First-principles data

Compound, Space group, Functional, Result, experiment
Nb2TiN3, P-3m1, rSCAN, electronic density of states near the Fermi level (within about 0.2 eV) 0.415 states/eV per atom, -
ZrSiO4, P21/m, PBE, ΔEf -2.9 eV/atom, "ZrSiO4 (zircon, I41/amd): formation enthalpy -2033.4 kJ/mol"